{"formula": "KTl2La3Se6", "sg": "No. 164", "xc": "r2SCAN", "formation energy [eV per atom]": -1.81}
{"formula": "La2LuTh4N7", "sg": "No. 1", "xc": "r2SCAN", "formation energy [eV per atom]": -1.72}
{"formula": "Mg2TeBr2", "sg": "No. 160", "xc": "HSE06+D3", "formation energy [eV per atom]": -1.37}
{"formula": "gallium antimonate", "sg": "No. 65", "xc": "r2SCAN", "formation energy [eV per atom]": -1.79}
{"formula": "GeAsSe", "sg": "No. 52", "xc": "r2SCAN+D4", "formation energy [eV per atom]": -0.21}
{"formula": "Tl2Mo4O13", "sg": "No. 146", "xc": "r2SCAN+U", "formation energy [eV per atom]": -1.80}
{"formula": "tetragonal yttrium dicarbide", "observed": "formation enthalpy = -27 kcal/mol (298 K)", "xc": "rev-vdW-DF2", "formation energy [eV per atom]": -0.32}
{"formula": "Ag6ZnBe2Si3Se12", "sg": "No. 82", "xc": "r2SCAN", "formation energy [eV per atom]": -0.48}
{"formula": "PbBi3", "sg": "R-3m", "xc": "r2SCAN+rVV10", "formation energy [eV per atom]": 0.06}
{"formula": "Ca2Ni9Ga8", "sg": "No. 166", "xc": "r2SCAN", "formation energy [eV per atom]": -0.45}
{"formula": "Na7CN2", "sg": "No. 123", "xc": "r2SCAN", "formation energy [eV per atom]": -0.22}
{"formula": "Sc6Fe16Ga7Si", "sg": "No. 225", "xc": "r2SCAN", "formation energy [eV per atom]": -0.21}
{"formula": "MnPtRh2O6", "sg": "No. 146", "xc": "r2SCAN+U", "formation energy [eV per atom]": -1.09}
{"formula": "Cs2TlInSb2", "sg": "No. 2", "case": "NSP calculation", "xc": "r2SCAN+rVV10", "formation energy [eV per atom]": -0.50}
{"formula": "Ba3SrGa3Al3O12Te", "sg": "No. 1", "xc": "r2SCAN", "formation energy [eV per atom]": -2.81}
{"formula": "Zr6WN8", "sg": "Fm-3m", "xc": "r2SCAN", "formation energy [eV per atom]": -1.65}
{"formula": "Cd2Hf7O16", "sg": "No. 148", "xc": "r2SCAN", "formation energy [eV per atom]": -3.35}
{"formula": "BaPdC2", "sg": "No. 76", "xc": "r2SCAN+rVV10", "formation energy [eV per atom]": -0.20}
{"formula": "Cs2Rb2Se", "sg": "No. 111", "xc": "PBEsol", "formation energy [eV per atom]": -0.56}
{"formula": "gamma-magnesium orthogermanate", "xc": "r2SCAN", "formation energy [eV per atom]": -2.57}
{"formula": "BaOsIrP2", "sg": "No. 119", "xc": "r2SCAN", "formation energy [eV per atom]": -0.94}
{"formula": "Sc3SeS3", "sg": "No. 9", "xc": "r2SCAN", "formation energy [eV per atom]": -2.15}
{"formula": "LiNd2Te8Se2", "sg": "No. 115", "xc": "vdW-DF3-opt2", "formation energy [eV per atom]": -0.80}
{"formula": "Pt2Au4Ge", "sg": "I4/mmm", "xc": "r2SCAN", "formation energy [eV per atom]": -0.06}
{"formula": "CaTm12H4O11F12", "sg": "No. 156", "xc": "r2SCAN", "formation energy [eV per atom]": -3.75}
{"formula": "Be2(NH3)B2N2F4", "sg": "No. 143", "xc": "r2SCAN+rVV10", "formation energy [eV per atom]": -2.02}
{"formula": "indium monosulfide", "sg": "No. 58", "observed": "formation enthalpy = -138.1 kJ/mol (298.15 K)", "xc": "r2SCAN", "formation energy [eV per atom]": -0.71}
{"formula": "ZrNb3O6", "sg": "No. 182", "xc": "r2SCAN", "formation energy [eV per atom]": -2.75}
{"formula": "Ni3SiH", "sg": "R-3c", "xc": "r2SCAN", "formation energy [eV per atom]": -0.30}
{"formula": "trifluorosulfonium tetrafluoroborate", "sg": "No. 198", "case": "NSP calculation", "observed": "(SF3)(BF4) (phase not stated): formation enthalpy = -2025 kJ/mol (298 K)", "xc": "r2SCAN+rVV10", "formation energy [eV per atom]": -2.35}
{"formula": "Be3MoN4", "sg": "No. 31", "xc": "r2SCAN", "formation energy [eV per atom]": -0.91}
{"formula": "Cs2S2O5", "sg": "No. 11", "observed": "Cs2S2O5 (phase not stated): formation enthalpy = -1521 kJ/mol, or -1.752 eV/atom (298 K)", "xc": "r2SCAN+rVV10", "formation energy [eV per atom]": -1.75}